Computed values

CdZnO2 (P3m1), neutral Zn vacancy (site 1 of 2), 32-atom cell, from the pure elements; PBEsol; formation energy E_f: 5.7 eV
zinc-blende SnC (F-43m), B substituting for C, 1 in 16; PBEsol; unit-cell parameter a: 5.047 Å; average bond length at the dopant site (4 nearest neighbors): 2.204 Å; change in average atomic volume: 0.836 %
orthorhombic AlNiCoAs (Pmc2_1); MACE-MPA-0 (machine-learned potential); frequency of the lowest Γ-point optical mode (negative values denote imaginary frequencies): 119.0 1/cm
orthorhombic Mo2HfSi6 (C222), (001) slab, 19.5-Å-thick slab; rev-vdW-DF2; workfunction: 4.4 eV